formula  symmetry  case  theory  remark  result
gaseous Ge(CH2SiMe3)Cl3⁻  -  doublet, anion of: trichloro(trimethylsilylmethyl)germane  ωB97X-D3(BJ)  -  Hirshfeld charge on the Ge atom 0.24 e; Hirshfeld charge on the trimethylsilylmethyl ligand -0.27 e; least positive Hirshfeld charge on one Cl atom -0.35 e; most positive Hirshfeld charge on one Cl atom -0.28 e; Hirshfeld spin population on the Ge atom 0.47; Hirshfeld spin population on the trimethylsilylmethyl ligand 0.07
clean Mo(110)  -  reaction Mo(PhEt)2 → C16H19Mo* + H* (by C-H scission; Mo(PhEt)2 = bis(ethylbenzene)molybdenum) at a full inhibitor layer of acetic acid (bound by AcOH → C2H3O* + O* + ½ H2; 3.9 per nm²), less one molecule per cell,, in-plane cell area 1.54 nm²  r2SCAN+rVV10  not checked against measurements; the inhibitors move aside, over an unknown barrier  reaction energy (from the separated reactants to the adsorbed products) -1.94 eV
polar orthorhombic Hf0.5Zr0.5O2 (space group 29) with cation-site Sb at 6.25% and compensating O vacancies on 1.56% of the O sublattice  -  fully relaxed, one Hf15Zr15Sb2O63 SQS, uniform switching through the tetragonal P4_2/nmc structure  r2SCAN+rVV10  not checked against measurements; the tetragonal structure is distorted  switching barrier 55.8 meV per formula unit; energy of the reversed state relative to the start, with the dopants left in place 36.5 meV per formula unit; spontaneous polarization (half the charge switched along c) 45.9 μC/cm²
WSi2  -  ledge along [1-10] on the (110)-oriented surface, C11b structure, unreconstructed, one layer high, from the vicinal (3 3 -2) surface with terraces 11.7 Å wide, lowest-energy edge termination in PBEsol at midway chemical potentials, whose least coordinated atom is Si with 5 neighbours, with 1 more Si atom per period than the crystal and its terraces would have  RPBE on rescaled PBEsol geometries  the same calculation in r2SCAN+rVV10 missed its lab check; not converged with the slab's thickness or the k-mesh; the unreconstructed terrace may be unstable against steps  step formation energy per period (chemical potentials midway between the pure elements' limits) -105 meV; step formation energy per length (chemical potentials midway between the pure elements' limits) -22.9 meV/Å; step formation energy per period (W-rich, at pure W's chemical potential) 126 meV; step formation energy per period (Si-rich, at pure Si's chemical potential) -336 meV
underdense amorphous InGaZnO4 of density 4.75 g/cm³  -  In atom (neighbours O at 2.06, 2.08 and 2.14 Å; H at 1.71 Å; nearest metal Zn at 3.16 Å; 1.71 Å from the defect) at interstitial H (charge -1; as H on metal; nearest metals In at 1.7 Å, Zn at 2.8 Å, Ga at 3.6 Å and Ga at 3.8 Å)  LAK ΔSCF on r2SCAN geometries  not checked against measurements; a learned potential made the glass; usually not the lowest form at this charge; without the cell's charged background, about 0.2 eV higher per unit of positive charge  core-level In 3d binding-energy shift (relative to its element's mean in the defect-free film) -0.30 eV
bare W(110)  -  (cyclopentadienyl)tris(dimethylamido)hafnium adsorbed on a full inhibitor layer of 2,2,6,6-tetramethyl-3,5-heptanedione (enol) (bound by Hthd → C11H19O2* + ½ H2; 1.3 per nm²), 1.48 nm² cell, gas at 10 Pa  transition-state theory on rev-vdW-DF2//r2SCAN+rVV10  not checked against measurements; with estimated vibrations  log10 of the equilibrium fractional coverage by the intact molecule, ignoring reactions (250 °C) -10.3
Cl-terminated Si0.5Ge0.5(100)-(2×1) (one Cl per dimer atom)  -  reaction BCl3 → BCl2* + Cl* (with further changes of bonds, opening one of the surface's Si-Ge bonds), in-plane cell area 1.22 nm²  HSE06-D3(BJ)//r2SCAN+rVV10  r2SCAN+rVV10 missed its lab check on barriers; one random arrangement of the alloy  activation barrier (from the adsorbed state) 1.88 eV; transition-state energy (relative to the separated reactants) 1.58 eV
gas-phase reaction Hf(N(CH3)2)3Cp + cyclo[NHSiH2NHSiH2] → Hf(cyclo[NSiH2NHSiH2])(N(CH3)2)3 + CpH  -  second reactant: a molecular model of a silazane ring of two Si; surface modeled: silicon nitride  transition-state theory with Eckart tunneling on r2SCAN-D4//ωB97X-D3(BJ)  not checked against measurements; a structure keeps a stray imaginary mode  log10 of the rate constant in cm³ molecule⁻¹ s⁻¹ (100 °C, high-pressure limit) -27.1; log10 of the rate constant in cm³ molecule⁻¹ s⁻¹ (200 °C, high-pressure limit) -24.8; log10 of the rate constant in cm³ molecule⁻¹ s⁻¹ (300 °C, high-pressure limit) -23.3; log10 of the rate constant in cm³ molecule⁻¹ s⁻¹ (400 °C, high-pressure limit) -22.2
IrCp(CO)2 adsorbed on Al/Ir-terminated IrAl(110)  -  -  detailed balance with unit sticking on r2SCAN+rVV10//rev-vdW-DF2  the same calculation in rev-vdW-DF2 missed its lab check on binding energies  log10 of the desorption rate constant in s⁻¹ (200 °C) -15.7; log10 of the desorption rate constant in s⁻¹ (300 °C) -9.7; log10 of the desorption rate constant in s⁻¹ (400 °C) -5.5
isolated neutral Si–Os atom pair  -  state: lowest found, energy reference: free atoms  scalar-relativistic LDA  not checked against measurements  interaction energy (0.25 Å apart) 9899.5 eV; interaction energy (0.3 Å apart) 6311.2 eV; interaction energy (0.35 Å apart) 4229.1 eV; interaction energy (0.4 Å apart) 2940.2 eV; interaction energy (0.45 Å apart) 2086.3 eV; interaction energy (0.5 Å apart) 1502.6 eV
4H-SiC  P63mc, no. 186  Sn(C), lattice site of multiplicity 2 and Wyckoff letter b, bonded to 4 Si, bond lengths averaging 1.88 Å  G0W0 from r2SCAN + r2SCAN relaxation energies  the host's gap may be too narrow; not converged with the cell's size; not checked against measurements  transition level above valence band (+2/+1) 0.50 eV; transition level above valence band (+1/0) 1.01 eV
intermediate in the insertion reaction RhCl(CO)2 + SiF2 → Rh(SiClF2)(CO)2 in the gas phase  -  S = 0, new bonds formed and old bonds not yet broken  ωB97X-D3(BJ)  -  Rh-Cl distance (bond that the reaction breaks) 2.47 Å; Rh-Cl Mayer bond order (bond that the reaction breaks) 0.37; Rh-Si distance (bond that the reaction forms) 2.23 Å; Rh-Si Mayer bond order (bond that the reaction forms) 0.93; Si-Cl distance (bond that the reaction forms) 2.17 Å; Si-Cl Mayer bond order (bond that the reaction forms) 0.86
gaseous BCl(NH3)  -  name: amminechloroboron  B2GP-PLYP-D3(BJ)//ωB97X-D3(BJ)  not checked against measurements; the ion is at best metastable  anion vertical detachment energy (the anion is in loosely held pieces) 1.74 eV
bare RuAl(110)  -  surface Ru atom (bonded to 6 Al and 4 Ru, and to Cl and Al of the adsorbate; 0.1 Å above the adsorbate-free surface's top heavy atom; one of 2 alike) beside intact adsorbed AlMeCl2, coverage 1.00 per nm²  r2SCAN ΔSCF on r2SCAN+rVV10 geometries  its lab check passed, but had no case like this; at best metastable, as a reacted form is lower  core-level Ru 3d5/2 binding-energy shift (relative to the substrate's own line) 0.14 eV; initial-state part of the Ru 3d5/2 shift (relative to the substrate's own line) 0.21 eV; final-state (screening) part of the Ru 3d5/2 shift (relative to the substrate's own line) -0.07 eV
an N vacancy near the interface of SiO2 on the polar faces of GaN  -  1.3 Å into the GaN from interface 1, the Ga face, (0001), of GaN against SiO2, at a site bonded to 4 Ga, Fermi level at the VBM of GaN, against N2 molecules  HISS  one site in one model; the defect moves or rebonds away from this site; not checked against measurements  formation energy (charge +1) 0.09 eV
HfZrO4  Pc, no. 7  Co(Hf), spin state with total moment 4 μB for defect charge -1 and 3 μB for defect charge -2  HSE06  the host also self-traps holes; such energies were too low in their lab check  vertical emission energy if radiative (hole capture at charge -2) 0.99 eV; vertical photoionization energy (hole release from charge -1) 3.14 eV
β-Si3N4  P63/m  N on Si's site, charge 0, spin 1/2, about C1 symmetry, nucleus: Si with 4 N at 1.71 to 1.83 Å, 3.0 Å from the atom with the most spin  HSE06  the isotropic part lacks core polarization  principal ²⁹Si hyperfine value (smallest in size) -10.5 MHz; principal ²⁹Si hyperfine value (middle in size) -10.6 MHz; principal ²⁹Si hyperfine value (largest in size) -15.2 MHz
amorphous In-Ga oxide (In:Ga = 1:1)  -  In atom (with a share of the trapped electrons; neighbours O at 2.08, 2.09, 2.16 and 2.20 Å; nearest metal In at 2.93 Å; 2.3 Å from the defect) at an O vacancy (charge 0; the missing O was bonded to 2 In and 1 Ga; nearest metals In at 1.8 Å, In at 2.3 Å, Ga at 3.0 Å, Ga at 3.1 Å and Ga at 3.3 Å)  LAK ΔSCF on r2SCAN geometries  not checked against measurements; a learned potential made the glass  core-level In 3d binding-energy shift (relative to its element's mean in the defect-free film) -0.08 eV
gaseous WO2(OEt)2  -  name: diethoxodioxotungsten  ωB97M-V//ωB97X-D3(BJ)  not checked against measurements  vertical ionization energy 10.46 eV; adiabatic ionization energy 9.84 eV; adiabatic electron affinity 0.97 eV; anion vertical detachment energy 2.24 eV
wurtzite GaN  P63mc, no. 186  (Ge(Ga) + N(i)) complex, charge 0, Cs symmetry, local vibrational mode: the 4th highest of 5, in a phonon gap  r²SCAN  its lab check passed, but had no case like this  harmonic wavenumber 483 cm-1; harmonic wavenumber (¹⁵N in place of ¹⁴N at the defect's N) 477 cm-1; harmonic wavenumber (¹⁵N in place of ¹⁴N at an N 1.43 Å from the defect's N) 478 cm-1
amorphous In-Ga-Zn oxide (In:Ga:Zn = 1:3:2)  -  O atom (of a hydroxyl; neighbours Ga at 1.86 Å (which has 4 O), Ga at 1.87 Å (4 O); H at 1.046 Å; 1.05 Å from the defect) at interstitial H (charge -1; as a hydroxyl; nearest metals Ga at 2.4 Å, Ga at 2.4 Å, In at 2.6 Å, In at 2.6 Å and Ga at 3.0 Å)  HSE06 on r2SCAN geometries  such values missed their lab check; a learned potential made the glass; it may ionize in a larger cell; metals trap two of the electrons, and in HSE06 such forms are almost never as stable as charge +1  quadrupole coupling C_Q of ¹⁷O 5.64 MHz; field-gradient asymmetry η 0.05
electron-induced heterolytic cleavage HfI2 → HfI⁺ + I⁻ in the gas phase  -  -  PBE0-D3(BJ)//ωB97X-D3(BJ)  not checked against measurements  thermochemical threshold energy at 0 K 7.63 eV
amorphous HfOF2  -  reaction Hf(CH3)2* + 2 F* → Hf vacancy + HfF2(CH3)2(g) at a top Hf atom (originally bonded to 6 F), 1.39 nm² cell  rev-vdW-DF2//r2SCAN+rVV10  not checked against measurements; one site of one small amorphous model  desorption energy of the etch product 1.80 eV
SiO2(101) surface in the α-cristobalite phase with a silanol number of 4.9 OH/nm² (single silanols)  -  etch step (*O)3Ti(OH) + HF(g) → (*O)3TiF + H2O(g) (HF replacing OH; Ti in place of the reacting Si atom), A_cell = 1.63 nm²  RPBE//r2SCAN+rVV10  not checked against measurements  reaction energy (from the separated reactants to the separated products) -0.58 eV; reaction energy (from the separated reactants to the adsorbed products, before desorption) -0.94 eV; desorption energy of the gaseous product 0.36 eV